First-principles data

According to r2SCAN, SrPdO3 (Cmcm) has a ratio of bulk to shear moduli (K/G) of 1.97, a longitudinal wave speed cL of 6.24 km/s, a sound velocity vT (shear mode) of 3.43 km/s, a mean sound velocity vm of 3.83 km/s, a T_Debye of 494 K and a κ_min of 1.4 W/m·K. According to r2SCAN, HfRu6P4 (#187) (remark: metallic, and in good metals electrons carry most of the heat) has a ratio of bulk to shear moduli (K/G) of 2.48, a longitudinal wave speed cL of 6.37 km/s, a sound velocity vT (shear mode) of 3.26 km/s, a mean sound velocity vm of 3.66 km/s, a T_Debye of 456 K and a κ_min of 1.3 W/m·K.